| Crystal | Symmetry | System | Theory | Remark | Substitution energy [eV] |
|---|---|---|---|---|---|
| tetragonal GeS2 | I-42d | Re replacing Ge, 1 of 10 replaced | SevenNet-l3i5 (machine-learned potential) | - | 0.8 |
| wolframite InNbO4 | - | Ni replacing In, 1 of 4 replaced | r2SCAN | - | 3.4 |
| AgZn7Ga4 | P-3m1 | Mg substituting for Ag, 1 in 4 | SevenNet-l3i5 (machine-learned potential) | - | -0.2 |
| rhombohedral InGa3P3As | R3m | Sb replacing As, 1 of 4 replaced | r²SCAN+rVV10 | - | 1.2 |
| chalcopyrite MgGeP2 | - | In replacing Mg, 1 of 10 replaced | MS1 | doubtful: it includes the strain energy of another functional's geometry | 2.2 |
| monoclinic Cd3Zn3Se5Te | Cm | In replacing Cd (site 2 of 3), 1 of 9 replaced | LDA | doubtful: it includes the strain energy of another functional's geometry | 0.9 |
| trigonal Cs3As2Cl9 | P-3m1 | Rb replacing Cs (site 2 of 2), 1 of 6 replaced | r2SCAN | - | 0.2 |
| GaBNP | - | In replacing Ga in a sheet, 1 of 8 replaced | PET-OMat-S+D3(BJ) (machine-learned potential) | - | 1.0 |
| tetragonal CaNiGe | P4/nmm | Ga replacing Ge, 1 of 8 replaced | optB88-vdW | doubtful: it includes the strain energy of another functional's geometry | 0.3 |
| monoclinic CaPt4Au8 | C2/m | Ag replacing Au (next to 6 Au and 4 Pt), 1 of 16 replaced | r²SCAN+SOC | doubtful: it includes the strain energy of another functional's geometry | 0.1 |
| Zr2NbPt9 | P4/mmm | Zn substituting for Pt (site 2 of 4), 1 in 18 | r2SCAN | - | 1.8 |
| tetragonal CeSi2 | I41/amd | Ge replacing Si, 1 of 20 replaced | PBEsol | - | 0.2 |